Calculations on RuO4 adsorbed on a full inhibitor layer of methanesulfonic acid (bound by MeSO3H → CH3SO3* + ½ H2; 5.6 per nm²) on bare TiN(100) (1.78 nm² cell, gas at 10 Pa) with transition-state theory on r2SCAN+rVV10 (remark: not checked against measurements; its electronic state is in doubt; the adsorbed precursor is ionized, so this holds only at about one per cell; with estimated vibrations) yield a log10 θ_eq of the intact molecule at 250 °C, neglecting reactions of -5.1.

With transition-state theory on r2SCAN+rVV10, we obtain for the reaction Hf(NMe2)4 → C8H23HfN4* + H* (by C-H scission; Hf(NMe2)4 = tetrakis(dimethylamido)hafnium) at a full inhibitor layer of acetone (bound by acetone → C3H5O* + ½ H2; 4.7 per nm²) on bare W(110) (1.48 nm² cell, gas at 10 Pa) (remark: not checked against measurements; a product has no bond to the surface, and might desorb; an unconfirmed saddle; assumes that the H is carried off; with estimated vibrations) a log10 of the net rate per site in s⁻¹ at 150 °C, for this reaction in the absence of competing ones of -18.7, a log10 of the net rate per site in s⁻¹ at 250 °C, for this reaction in the absence of competing ones of -16.4 and a log10 of the net rate per site in s⁻¹ at 350 °C, for this reaction in the absence of competing ones of -14.9.

With rev-vdW-DF2//r2SCAN+rVV10, we obtain for the reaction [CH3S]* + HfCl4 → Cl* + [CH3S]HfCl3 at a full inhibitor layer of methanethiol (bound by MeSH + OH* → CH3S* + H2O; 3.3 per nm²), less one molecule per cell, on amorphous HfO2 film surface with an areal OH density of 6.7/nm² (A = 1.19 nm² per cell) (remark: not checked against measurements; from a constrained structure, not a true saddle; one patch of a glass that a learned potential made; the true top may be higher) a TS energy relative to separated reactants of -0.63 eV.

Calculations on the reaction MoO2Cl2 → MoO2Cl* + Cl* at a full inhibitor layer of (dimethylamino)trimethylsilane (bound by SiMe3(NMe2) → SiC5H14N* + ½ H2; 2.2 per nm²), less one molecule per cell, on bare Ru(10-10) (0.92 nm² cell) with r2SCAN+rVV10 (remark: not checked against measurements; r2SCAN+rVV10's magnetism here may be an artefact) yield a TS energy relative to separated reactants of -4.12 eV.

With transition-state theory on rev-vdW-DF2//r2SCAN+rVV10, we obtain for tricarbonyl(1,3-cyclohexadiene)ruthenium adsorbed on a full inhibitor layer of butanethiol (bound by BuSH → C4H9S* + ½ H2; 6.1 per nm²) on pristine Cu(111) (A = 1.48 nm², P = 10 Pa) (remark: not checked against measurements; with estimated vibrations) a log10 θ_eq of the intact molecule at 250 °C, neglecting reactions of -11.7.

With r2SCAN+rVV10, we obtain for the reaction Ru(cymene)(chd) → Ru(chd)* + cymene* (Ru(cymene)(chd) = (1,3-cyclohexadiene)(p-cymene)ruthenium) on pristine Pt(111) (A = 1.07 nm² per cell) (remark: this method missed its lab check on barriers; from a constrained structure, not a true saddle; its electronic state is in doubt) a TS energy relative to separated reactants of -2.86 eV.

Calculations on the reaction N-H* + MoOCl4 → N-MoOCl3* + HCl on α-cristobalite SiO2(101) slab terminated with NH2 at 4.9 groups/nm² (A = 1.63 nm² per cell) with HSE06-D3(BJ)//r2SCAN+rVV10 (remark: not checked against measurements; the slab has a lower form; the surface is metastable, as it has a lower form) yield a reaction energy from the separated reactants to the separated products of -0.55 eV.

With ωB97M-V//r2SCAN+rVV10, we obtain for the reaction Ru(dmbd)(CO)2* + H2 → Ru(dmbd)(CO)2(H2) (which leaves the surface) on hydroxylated monoclinic ZrO2(-111), with 4.5 bridging OH per nm², carrying the product of Ru(dmbd)(CO)3 → Ru(dmbd)(CO)2* + CO (1.33 nm² cell) (remark: not checked against measurements) an E_TS − E_IS, with the adsorbed state as initial state (IS) of 0.78 eV, a TS energy relative to separated reactants of 0.56 eV, an energy of the adsorbed products relative to the separated reactants of 0.03 eV, a reaction energy from the separated reactants to the separated products of 0.72 eV and an energy of desorption of the volatile product of 0.69 eV.

With transition-state theory on r2SCAN+rVV10, we obtain for the reaction C4H7O* + H2 → C4H8O + H* at a full inhibitor layer of butanoic acid (bound by nPrCOOH → C4H7O* + O* + ½ H2; 3.9 per nm²) on pristine Mo(110) (A = 1.54 nm², P = 10 Pa) (remark: this method missed its lab check on layers' densities and losses; the top comes before the co-reactant splits; with estimated vibrations) a log10(ν / s⁻¹) of the reaction out of the adsorbed state at 250 °C of 14.1 and a decadic logarithm of the rate coefficient in s⁻¹ for reaction out of the adsorbed state at 250 °C of 12.4.

Calculations on bis(ethylcyclopentadienyl)ruthenium adsorbed on a full inhibitor layer of bis(dimethylamino)dimethylsilane (bound by SiMe2(NMe2)2 + H* → SiC4H12N* + C2H7N; 2.0 per nm²), less one molecule per cell, on amorphous MoO3 with 4.1 OH per nm² (a model of molybdenum's native oxide) (1.46 nm² cell) with transition-state theory on HSE06-D3(BJ)//r2SCAN+rVV10 (remark: not checked against measurements; one patch of a glass that a learned potential made; the adsorbed precursor is ionized, so this holds only at about one per cell; with estimated vibrations) yield an Arrhenius activation energy E_a,des for desorption of the intact molecule, T = 250 °C of 0.77 eV, a lg(k_des/s⁻¹), molecular desorption, T = 150 °C of 9.1, a lg(k_des/s⁻¹), molecular desorption, T = 250 °C of 10.9 and a lg(k_des/s⁻¹), molecular desorption, T = 350 °C of 12.0.

Calculations on the reaction NH2* + ethanedithiol → C2H5S2* + NH3 (ethanedithiol = 1,2-ethanedithiol) on amorphous Si3N4 with 4.3 NH2 and 4.3 NH per nm² (1.16 nm² cell) with ωB97M-V//r2SCAN+rVV10 (remark: not checked against measurements; its edge-sharing tetrahedra may be unusually reactive; one patch of a glass that a learned potential made; the slab has a lower form) yield an energy of the adsorbed products relative to the separated reactants of -0.72 eV and an energy of desorption of the volatile product of 0.52 eV.